Simulation summary

Al–P bond cleavage in Al(OH)2(H2O)-PH2 (a cluster model of AlP) by HCl in aqueous solution, 3 further explicit waters, etchant at 1 mol/L, its parts already together, a path on which the metal first binds the new group by PBE0-D3(BJ)/SMD//B3LYP-D4 (remark: this method missed its lab check; the metal has fewer neighbors than in many solids, so may react far more easily than its film; the metal may hold too few waters; ωB97M-V's barriers on metals are below measured ones) -> Gibbs free energy barrier at 25 °C (largest rise from the reactants or any preceding minimum) 36.4 kJ mol⁻¹, log10(k_Eyring/s⁻¹) per bond at 25 °C with 1 mol/L pre-associated etchant 6.4
reaction Si2H6* → 2 SiH3* on Ir(111) precovered with 2.5 Me-amd per nm², 1.61 nm² cell, Me-amd: N,N'-dimethylacetamidinate by optB88-vdW//rev-vdW-DF2 (remark: the same calculation in rev-vdW-DF2 missed its lab check on clean surfaces' barriers; it may split as it lands; the path may rise further; only an estimate, as no saddle converged) -> activation energy from the adsorbed reactant 0.64 eV